r²SCAN gives ordered Ba$_{0.5}$Ca$_{0.5}$InAlTe$_4$ [P422, tetragonal] (-3% biaxial strain parallel to (001), zero out-of-plane strain) an ε(0) of 11.7.

mBJ predicts that AgCu2VSe4 [P-42m] (remark: doubtful) has a conduction-band effective mass of 2.88 m_0.

HSE06 gives the zirconium nickel silicide ZrNiSi$_2$ [P4/nmm, tetragonal] a density of electronic states g(E) within roughly 0.2 eV on either side of the Fermi level of 0.434 states/eV per atom, a shear modulus (VRH average) of 86.44 GPa, an E$_{Hill}$ of 216.0 GPa, an elastic modulus C$_{11}$ of 249.3 GPa, an elastic modulus C$_{12}$ of 88.91 GPa and an elastic modulus C$_{13}$ of 106.4 GPa.

PBEsol+SOC predicts that MgZr2Ti [P4/mmm] has a density of electronic states g(E) within roughly 0.2 eV on either side of the Fermi level of 0.947 states/eV per atom.

HSE06 gives TiIr$_7$ intermetallic [Fm-3m, cubic] a B$_0$ of 366 GPa.

r²SCAN gives Na2PbHgCl6 [R3] (-0.75% uniaxial strain along [1-100]) a minimum optical phonon frequency ω$_{min}$ at the Γ point (imaginary modes negative) of 51.09 1/cm, a mean electronic dielectric constant ε$_∞$ of 3.515 and an orientationally averaged refractive index in the long-wavelength limit of 1.875.

PET-OMat-S (machine-learned potential) gives ordered MgScMo$_{0.5}$W$_{0.5}$O$_4$ [C2/m, monoclinic] (+0.75% strain applied along the [010] axis) (remark: not the ground state; doubtful: it relaxed to a cell whose proportions differ from the given one's by over 8%) a minimum optical phonon frequency ω$_{min}$ at the Γ point (imaginary modes negative) of 120.6 1/cm.

PBEsol predicts that LiBa2TiO6 [Fm-3m] (on the lattice of LiBa2RuO6) has a spin polarization ratio near the Fermi energy of -98.52 %.